Computed values

Calculations on In2Sn7 [P-31m] (+0.5% biaxial strain in the (0001) plane) with PBEsol (remark: doubtful) yield a strain energy of 0.654 meV per atom.
Calculations on Al3As2InSb2 [R3m, no. 160] ((0001) biaxial strain, ε = -2.25%) with MACE-MPA-0 (machine-learned potential) yield a strain energy of 8.979 meV per atom and a half-trace of the in-plane stress tensor (compression negative) of -2.352 GPa.